Calculated properties

| Crystal | Symmetry | System | Functional | Remark | Highest stable charge [e] |
|---|---|---|---|---|---|
| ordered ZnSe0.25S0.75 | P-43m | Mg interstitial, ordered phase of the alloy | HSE06 hybrid DFT | a lower state may be missing; a further charge may be stable; this method missed its lab check | 2 |